Simulation summary

crystal  system  theory  remark  result
the reaction Ru(EtCp)(dmpd)* → Ru(dmpd)* + (EtCp)* on Ru(10-15)  dmpd: 2,4-dimethylpentadienyl  r2SCAN+rVV10//rev-vdW-DF2  this method puts whole depositions too far uphill  reaction energy E$_{rxn}$, non-interacting separate adsorbates -1.94 eV
clean molybdenum (110) surface  reaction BuPO3H2 → PC4H11O2* + O* (BuPO3H2 = butylphosphonic acid), 1.12 nm² cell  r2SCAN+rVV10  not checked against measurements  ΔE, separated reactants → adsorbed products, annealed surface -3.51 eV